Computed values

Within r2SCAN and r2SCAN+rVV10, KNdS2 in R-3m is found to have a highest polar longitudinal frequency of 296 cm-1.